Calculated properties

When a surface Hf atom (bonded to 5 O and N, and to Br of the adsorbate; 1.2 Å below the adsorbate-free surface's top heavy atom) beside reacted HBr (split into Br (on Hf) and H (on O)) on HfO₂(001) (monoclinic, aminated, 3.8 bridging NH₂ + 3.8 bridging OH per nm²) (adsorbate coverage of 0.95 per nm²) is calculated with PBEsol ΔSCF on r2SCAN+rVV10 geometries (remark: its lab check passed, but had no case like this; the surface is metastable, as it has a lower form; its calibration, in a metal, may not carry over; other products may be lower; less sure for a transition metal in a compound), the E_B(Hf 4f7/2) (adsorbate-free surface E_vac = 0, calibrated to one experimental line) is 20.23 eV. We ran PBEsol ΔSCF on r2SCAN+rVV10 geometries on a Hf atom (in C6H19HfN4; bonded to 3 N, and to 2 O of the surface) of the adsorbed product of the step O-Hf(NEtMe)3* + N2H4 → O-Hf(NEtMe)2(NHNH2)* + HNEtMe (earlier: Hf(NEtMe)4 binds at O-H and loses NEtMe as HNEtMe) on α-cristobalite SiO2(101) with 4.9 single silanols per nm² (coverage 0.61 per nm²) (remark: its lab check passed, but had no case like this; its calibration, in a metal, may not carry over; the product may have lower forms; less sure for a transition metal in a compound) and found that its E_B(Hf 4f7/2) (adsorbate-free surface E_vac = 0, calibrated to one experimental line) is 20.83 eV.